orthorhombic BAl₃As₄ in Amm2, orthorhombic, Pm order by GGA-PBE (remark: doubtful: it includes the strain energy of another functional's geometry) → energy relative to the ordered Amm2 structure -0.004 meV/atom